With WC, we obtain for triclinic InAlSO2 in P1, No. 1 (remark: doubtful: it includes the strain energy of another functional's geometry) an alloy formation enthalpy from the R32 parent compounds InAlO3 and InAlS3 of 82.86 meV per atom. Calculations on In2Al2S5O in C2 with r2SCAN+D3(BJ) yield an alloy formation enthalpy from the R32 parent compounds InAlO3 and InAlS3 of 85.97 meV per atom.